{"formula": "Ca6Eu", "sg": "No. 148", "case": "-1.2% isotropic strain within the (0001) plane", "xc": "r2SCAN meta-GGA", "remark": "doubtful: the average over energy may be far from the value at the Fermi level itself, and can even change the other way", "density of states within about 0.2 eV of the Fermi energy [states/eV per atom]": 1.168}
{"formula": "AgAu5Co", "sg": "No. 160", "xc": "EAM (force field)", "volume per atom [Å^3/atom]": 16}
{"formula": "Mo4TaW5", "sg": "No. 123", "case": "+3% biaxial strain parallel to (001), zero out-of-plane strain", "xc": "PET-OMAD-S (machine-learned potential)", "elastic strain energy [meV/atom]": 50.85, "⟨σ_∥⟩ (tension positive) [GPa]": 16.28}
{"formula": "CHf2Mg", "sg": "No. 160", "xc": "r2SCAN+rVV10", "calculated band gap E_g [eV]": 0.0}